Relaxed structures from a DFT study of the recoil ejection of O from the surface of initially bare Ru(10-10), then modified (added O: 1.1 per nm²)

They can include metastable forms, forms that only their symmetry keeps from distorting, and reference structures, such as a clean host or a free molecule. Many lattices were held, and may come from another functional. Learned potentials proposed many of the starting structures, and made any amorphous part.

A slab (1 O and 64 Ru atoms, net moment 7.3 μB), relaxed in r2SCAN with the first 16 atoms held:
65
Lattice="10.788 0 0 0 8.5036 0 0 0 22.7" pbc="T T F"
Ru 0 1.063 2
Ru 2.697 1.063 2
Ru 5.394 1.063 2
Ru 8.091 1.063 2
Ru 0 5.315 2
Ru 2.697 5.315 2
Ru 5.394 5.315 2
Ru 8.091 5.315 2
Ru 1.349 3.189 2.779
Ru 4.045 3.189 2.779
Ru 6.742 3.189 2.779
Ru 9.44 3.189 2.779
Ru 1.349 7.441 2.779
Ru 4.045 7.441 2.779
Ru 6.742 7.441 2.779
Ru 9.44 7.441 2.779
Ru 1.346 1.064 4.277
Ru 4.045 1.064 4.277
Ru 6.744 1.065 4.277
Ru 9.44 1.061 4.276
Ru 1.356 5.316 4.27
Ru 4.045 5.319 4.279
Ru 6.736 5.316 4.27
Ru 9.439 5.315 4.273
Ru 2.7 3.192 5.049
Ru 2.698 7.445 5.049
Ru 5.391 3.19 5.052
Ru 8.095 3.197 5.054
Ru 10.786 3.193 5.056
Ru -0.001 7.438 5.054
Ru 5.393 7.442 5.051
Ru 8.092 7.442 5.052
Ru 0.001 1.064 6.669
Ru 2.699 1.061 6.666
Ru 5.392 1.066 6.668
Ru 8.09 1.061 6.666
Ru 2.694 5.315 6.666
Ru 5.396 5.32 6.668
Ru 8.098 5.306 6.684
Ru 10.782 5.308 6.685
Ru 1.346 3.188 7.433
Ru 4.045 3.194 7.433
Ru 6.744 3.189 7.432
Ru 9.439 3.172 7.405
Ru 1.345 7.448 7.43
Ru 4.045 7.447 7.434
Ru 6.745 7.45 7.43
Ru 9.439 7.415 7.447
Ru 9.439 1.042 8.96
Ru 1.363 1.078 8.981
Ru 4.044 1.075 8.98
Ru 6.732 1.079 8.981
Ru 1.37 5.329 8.966
Ru 4.046 5.31 8.983
Ru 6.723 5.333 8.964
Ru 9.44 5.298 8.999
Ru 2.693 3.194 9.669
Ru 5.398 3.192 9.667
Ru 8.099 3.162 9.709
Ru 10.779 3.158 9.708
Ru 2.705 7.431 9.657
Ru 5.384 7.435 9.657
Ru 0.027 7.465 9.659
Ru 8.063 7.465 9.66
O 9.438 4.246 10.746
